Formula; System; Functional; Remark; Result
one N2 molecule on free-standing monolayer 1H-WS2 with two S vacancies, one in each face and as close as they can be; in its physisorption well; r2SCAN+rVV10; the molecule can also react with the sheet; "distance d_CM along the surface normal from the sheet's mid-plane to the centre of mass 4.16 Å; lateral distance of the center of mass from the defect center 0.34 Å; tilt angle of the molecular axis from the sheet normal 68 deg; q_Bader(molecule) -0.02 e; distance between the closest pair of molecule N and sheet W atoms 4.22 Å; distance between the closest pair of molecule N and sheet S atoms 3.66 Å"
one H2S molecule on a suspended 1H-MoS2 monolayer with a nanopore of one ring, three Mo and three S columns missing; dissociated and chemisorbed; r2SCAN+rVV10; one such state, which may not be the lowest; "distance d_CM along the surface normal from the sheet's mid-plane to the centre of mass 0.21 Å; lateral distance of the center of mass from the defect center 1.54 Å; Bader charge of the molecule's atoms together -0.59 e; distance between the closest pair of molecule H and sheet S atoms 1.35 Å; distance between the closest pair of molecule S and sheet Mo atoms 2.14 Å; longest S-H distance between the molecule's formerly bonded atoms 2.551 Å"
one H2 molecule on free-standing graphene with a 16-atom hole (four rings, fused as in pyrene) whose 10 rim atoms are replaced by O; at the transition state for passing through; r2SCAN+rVV10; -; "distance d_CM along the surface normal from the sheet's mid-plane to the centre of mass 1.47 Å; lateral distance of the center of mass from the defect center 1.61 Å; tilt angle of the molecular axis from the sheet normal 24 deg; q_Bader(molecule) 0.00 e; distance between the closest pair of molecule H and sheet O atoms 3.39 Å; H-H internuclear distance in the molecule 0.742 Å"